{"formula": "bare Ru(0001) versus amorphous HfO2 with 6.7 OH per nm²", "case": "initial uptake of tetrakis(tert-butoxo)hafnium after the inhibitor (dimethylamino)trimethylsilane (100 Pa; a layer with a one-molecule gap in each cell wherever it stays), precursor at 10 Pa", "xc": "transition-state theory on optB88-vdW//r²SCAN+rVV10 (no better than guessing on published processes)", "remark": "r2SCAN+rVV10 missed its lab check on sticking probabilities; first steps on ideal surfaces, not a film's selectivity; one patch of a glass that a learned potential made; this approach missed its lab check on selectivity; uptake on HfO2 is rough; uptake on Ru(0001) may be too high", "log10 of the uptake rate on Ru(0001) over that on HfO2 (250 °C)": 9.0}